{"formula": "amorphous InGaZnO4", "case": "O atom (bonded to 1 In, 2 Ga and 1 Zn; 3.13 Å from the defect) at an O vacancy (charge 0; the missing O was bonded to 3 In and 1 Ga; nearest metals In at 1.8 Å, In at 2.0 Å, In at 2.2 Å, Ga at 2.4 Å and Ga at 3.3 Å)", "xc": "HSE06 on r2SCAN geometries", "remark": "such values missed their lab check; a learned potential made the glass", "quadrupole coupling C_Q of ¹⁷O [MHz]": 2.46}